{"compound": "Pt8V", "space_group": "No. 139", "method": "r²SCAN", "interband part of Im ε(ω) at a photon energy of 0.5 eV": 112, "interband part of Im ε(ω) at a photon energy of 0.75 eV": 91, "interband part of Im ε(ω) at a photon energy of 1 eV": 105, "interband part of Im ε(ω) at a photon energy of 1.25 eV": 73, "interband part of Im ε(ω) at a photon energy of 1.5 eV": 56, "interband part of Im ε(ω) at a photon energy of 2 eV": 30}